First-principles data

1. orthorhombic NaO2 (sodium superoxide) [Pbca, No. 61]: r2SCAN local magnetic moment on O 0.33 μB
2. Bi2NiMnO6 [C2/c]: r²SCAN+U Curie point Tc 154 K, magnetic transition temperature from mean-field theory (MFT) 227 K, paramagnetic Curie–Weiss temperature 202 K, spin-wave bandwidth 104 meV, spin wave stiffness D 98 meV Å², exchange stiffness constant 1.7 pJ/m [lab value: Bi2NiMnO6 (C2): Curie temperature 140 K; Bi2NiMnO6 (monoclinic double perovskite, C2): Curie-Weiss temperature 140 K (ceramic, approximate, at 10 kOe)]